Computed values

Y6O3N2 (C2/m, #12) by SevenNet-l3i5 (machine-learned potential) → G_H 60.45 GPa, Young's modulus E in the Hill approximation 157.5 GPa, ν_VRH 0.303, longitudinal wave speed c_L in a polycrystal 6.096 km s⁻¹, transverse sound velocity v_t of the polycrystalline aggregate 3.242 km s⁻¹, Debye temperature from elastic constants 428.0 K
IrCa2O4 (P4/mmm, #123) by SevenNet-0 (machine-learned potential) → G_H 27.36 GPa, Young's modulus E in the Hill approximation 72.37 GPa, elastic modulus C11 153.2 GPa, elastic modulus C12 35.40 GPa, elastic modulus C13 25.97 GPa, elastic modulus C33 133.0 GPa
SnNiCo2 (P4/mmm, #123) by GAM (remark: doubtful) → G_H 53.59 GPa, Young's modulus E in the Hill approximation 142.0 GPa, elastic modulus C11 172.8 GPa, elastic modulus C12 156.2 GPa, elastic modulus C13 99.93 GPa, elastic modulus C33 173.0 GPa
Ga2BaO4 (Pnma, #62) by SevenNet-0 (machine-learned potential) → G_H 34.87 GPa, Young's modulus E in the Hill approximation 94.33 GPa, ν_VRH 0.352, longitudinal wave speed c_L in a polycrystal 4.991 km s⁻¹, transverse sound velocity v_t of the polycrystalline aggregate 2.382 km s⁻¹, Debye temperature from elastic constants 337.9 K
SnNaCl3 (Cm, #8) by MACE-MPA-0 (machine-learned potential) → G_H 5.00 GPa, Young's modulus E in the Hill approximation 12.83 GPa, ν_VRH 0.281, longitudinal wave speed c_L in a polycrystal 2.501 km s⁻¹, transverse sound velocity v_t of the polycrystalline aggregate 1.379 km s⁻¹, Debye temperature from elastic constants 145.2 K
Sc4P3Bi (Pm-3m, #221) by MACE-MPA-0 (machine-learned potential) → G_H 55.09 GPa, Young's modulus E in the Hill approximation 135.6 GPa, elastic modulus C11 195.1 GPa, elastic modulus C12 28.60 GPa, elastic modulus C44 41.54 GPa, ν_VRH 0.231
SiSb4Te7 (P-3m1) by rev-vdW-DF2 → G_H 24.04 GPa, Young's modulus E in the Hill approximation 58.99 GPa, elastic modulus C11 78.02 GPa, elastic modulus C12 18.30 GPa, elastic modulus C13 23.74 GPa, elastic modulus C33 45.07 GPa
Ta2VSiC4 (R3m, #160) by SevenNet-l3i5 (machine-learned potential) → G_H 114.8 GPa, Young's modulus E in the Hill approximation 305.1 GPa, elastic modulus C11 425.4 GPa, elastic modulus C12 212.2 GPa, elastic modulus C13 226.7 GPa, elastic modulus C33 507.4 GPa
MnFe5Ni (R3m) by MEAM (force field) → G_H 47.81 GPa, Young's modulus E in the Hill approximation 131.1 GPa, elastic modulus C11 260.4 GPa, elastic modulus C12 134.6 GPa, elastic modulus C13 114.0 GPa, elastic modulus C33 272.0 GPa
HgBe3Se4 (P-43m, #215) by GFN1-xTB (tight binding) → G_H 47.71 GPa, Young's modulus E in the Hill approximation 117.7 GPa, elastic modulus C11 118.3 GPa, elastic modulus C12 51.51 GPa, elastic modulus C44 60.57 GPa, ν_VRH 0.234
simple cubic Sn by MACE-MPA-0 (machine-learned potential) → G_H 16.17 GPa, Young's modulus E in the Hill approximation 43.37 GPa, elastic modulus C11 110.3 GPa, elastic modulus C12 12.88 GPa, elastic modulus C44 6.02 GPa, ν_VRH 0.341; vs lab value: Sn (beta (white tin), I41/amd): Poisson's ratio = 0.33; Sn (body-centred tetragonal, I41/amd): shear modulus = 19 GPa; Sn (β, I41/amd): Young's modulus = 49.9 GPa (293 K)
Fe2CoSi (Fm-3m, #225) by r2SCAN (remark: doubtful) → G_H 34.03 GPa, Young's modulus E in the Hill approximation 96.02 GPa, elastic modulus C11 183.8 GPa, elastic modulus C12 176.9 GPa, elastic modulus C44 97.45 GPa, ν_VRH 0.411
Sc2S2Te (Immm) by PET-OMat-S (machine-learned potential) → G_H 27.70 GPa, Young's modulus E in the Hill approximation 68.77 GPa, ν_VRH 0.241, longitudinal wave speed c_L in a polycrystal 4.687 km s⁻¹, transverse sound velocity v_t of the polycrystalline aggregate 2.736 km s⁻¹, Debye temperature from elastic constants 307.8 K
Na2Pt4SeS5 (Cm) by PET-OMat-S (machine-learned potential) → G_H 15.37 GPa, Young's modulus E in the Hill approximation 40.14 GPa, ν_VRH 0.306, longitudinal wave speed c_L in a polycrystal 2.834 km s⁻¹, transverse sound velocity v_t of the polycrystalline aggregate 1.499 km s⁻¹, Debye temperature from elastic constants 179.2 K
B19 PtNb by PET-OMAD-S (machine-learned potential) → G_H 99.72 GPa, Young's modulus E in the Hill approximation 260.7 GPa, ν_VRH 0.307, longitudinal wave speed c_L in a polycrystal 4.883 km s⁻¹, transverse sound velocity v_t of the polycrystalline aggregate 2.576 km s⁻¹, Debye temperature from elastic constants 340.9 K
NiSc2Mg (P4/mmm, #123) by MACE-MPA-0 (machine-learned potential) → G_H 29.81 GPa, Young's modulus E in the Hill approximation 76.70 GPa, elastic modulus C11 112.1 GPa, elastic modulus C12 33.68 GPa, elastic modulus C13 47.88 GPa, elastic modulus C33 66.49 GPa
Sn4TeS7 (P3m1, #156) by MACE-MPA-0+D3(BJ) (machine-learned potential) → G_H 22.24 GPa, Young's modulus E in the Hill approximation 55.38 GPa, elastic modulus C11 118.2 GPa, elastic modulus C12 41.85 GPa, elastic modulus C13 11.97 GPa, elastic modulus C33 32.70 GPa
ZrNBr (R-3m, #166) by r2SCAN+D3(BJ) → G_H 25.26 GPa, Young's modulus E in the Hill approximation 65.60 GPa, elastic modulus C11 173.4 GPa, elastic modulus C12 73.04 GPa, elastic modulus C13 15.94 GPa
SnTa2Te4 (Imm2, #44) by PET-OMat-S (machine-learned potential) → G_H 21.04 GPa, Young's modulus E in the Hill approximation 52.69 GPa, ν_VRH 0.252, longitudinal wave speed c_L in a polycrystal 2.811 km s⁻¹, transverse sound velocity v_t of the polycrystalline aggregate 1.617 km s⁻¹, Debye temperature from elastic constants 173.6 K
Ni14PtFe (Amm2, #38) by MACE-MPA-0 (machine-learned potential) → G_H 91.61 GPa, Young's modulus E in the Hill approximation 240.2 GPa, ν_VRH 0.311, longitudinal wave speed c_L in a polycrystal 5.826 km s⁻¹, transverse sound velocity v_t of the polycrystalline aggregate 3.053 km s⁻¹, Debye temperature from elastic constants 452.7 K
AgRu2Al3In (Amm2) by PET-OMAD-S (machine-learned potential) → G_H 61.04 GPa, Young's modulus E in the Hill approximation 160.4 GPa, ν_VRH 0.314, longitudinal wave speed c_L in a polycrystal 5.348 km s⁻¹, transverse sound velocity v_t of the polycrystalline aggregate 2.786 km s⁻¹, Debye temperature from elastic constants 374.2 K
SnCa2Sr4GeSe8 (C2/m, #12) by PET-OMat-S (machine-learned potential) → G_H 27.91 GPa, Young's modulus E in the Hill approximation 69.29 GPa, ν_VRH 0.241, longitudinal wave speed c_L in a polycrystal 4.253 km s⁻¹, transverse sound velocity v_t of the polycrystalline aggregate 2.485 km s⁻¹, Debye temperature from elastic constants 267.7 K
Be2BaNa2F8 (R-3m, #166) by PET-MAD-S 1.6 (machine-learned potential) → G_H 16.81 GPa, Young's modulus E in the Hill approximation 45.43 GPa, elastic modulus C11 86.78 GPa, elastic modulus C12 39.92 GPa, elastic modulus C13 35.32 GPa, elastic modulus C33 68.09 GPa
AgTi (P4/mmm, #123) by PET-OMAD-S (machine-learned potential) → G_H 38.81 GPa, Young's modulus E in the Hill approximation 105.1 GPa, elastic modulus C11 148.2 GPa, elastic modulus C12 103.0 GPa, elastic modulus C13 99.60 GPa, elastic modulus C33 179.2 GPa